Calculated properties

crystal	system	functional	remark	result
gaseous Nb(CH3CH2O)F4	-	ωB97X-D3(BJ)	-	electric dipole moment 3.99 D
gaseous CoCp(CO)(SMe2)	name: carbonyl(cyclopentadienyl)(dimethyl sulfide)cobalt	ωB97M-V without VV10//ωB97X-D3(BJ)	a ground state's spin is unsure	electric dipole moment 2.84 D
gaseous PtO(CH3)2(CO)2	-	ωB97X-D3(BJ)	a species has a lower, rearranged form	electric dipole moment 4.40 D
gaseous IrH(GeH3)(acac)(CO)2	acac: acetylacetonate	ωB97X-D3(BJ)	-	electric dipole moment 3.20 D
gaseous MnSn(CO)5Cl3	from the crystalline phase in P21/c with Z_prim = 8	rev-vdW-DF2	-	electric dipole moment 4.86 D; mean distance between bonded tin and chlorine atoms 2.355 Å; mean distance between bonded manganese and carbon atoms 1.842 Å; mean distance between bonded manganese and tin atoms 2.619 Å
gaseous Ti(C5H4tBu)(C5H7N2)Cl2 (C5H7N2 has SMILES Cc1cc(C)[n-]n1)	from the crystalline phase in P-1 with Z_prim = 2	rev-vdW-DF2	-	electric dipole moment 5.40 D; lowest harmonic frequency 16 cm⁻¹; mean distance between bonded titanium and chlorine atoms 2.272 Å; mean distance between bonded titanium and nitrogen atoms 2.037 Å; mean distance between bonded titanium and carbon atoms 2.380 Å
gaseous Al2(CH2SiMe3)4(dmae)2 (CH2SiMe3 has SMILES C[Si](C)(C)[CH2-])	from the crystal with space group C2/c, 2 formula units per primitive cell, hypothetical packing copied from the In analogue	rev-vdW-DF2	-	electric dipole moment 1.21 D; mean distance between bonded aluminum and oxygen atoms 1.909 Å; mean distance between bonded aluminum and carbon atoms 1.997 Å; mean distance between bonded aluminum and nitrogen atoms 2.455 Å
gaseous Cu(hfac)(cod)	cod: 1,5-cyclooctadiene, hfac: hexafluoroacetylacetonate	ωB97X-D3(BJ)	-	electric dipole moment 5.46 D
gaseous Ru(CH3CH2O)Cp	-	ωB97X-D3(BJ)	-	electric dipole moment 1.27 D
gaseous Zn(tmeda)(C4H9)2 (C4H9 has SMILES C[CH-]CC)	from the crystal with space group C2/c, 2 formula units per primitive cell	rev-vdW-DF2	-	electric dipole moment 5.22 D; mean distance between bonded zinc and carbon atoms 2.015 Å; mean distance between bonded zinc and nitrogen atoms 2.476 Å
gaseous quartet RhH2F4	-	ωB97X-D3(BJ)	a species has a lower, rearranged form; a species is a high-lying quartet, not what would really form	electric dipole moment 0.02 D
gaseous YCl2I	-	ωB97X-D3(BJ)	-	electric dipole moment 0.11 D
gaseous Ru(C20H28) (C20H28 has SMILES CC(C)(C)C([c-]1cccc1)C([c-]1cccc1)C(C)(C)C)	from the crystal with space group Pbca, 8 formula units per primitive cell	rev-vdW-DF2	-	electric dipole moment 1.27 D; mean distance between bonded ruthenium and carbon atoms 2.171 Å